Calculations on CrMoRu (Imma) with WC (remark: doubtful: it includes the strain energy of another functional's geometry) yield a formation energy of 0.23 eV/atom.

Calculations on BiLiH6 (#149) with HISS+SOC (remark: doubtful) yield a theoretical band gap of 0.62 eV.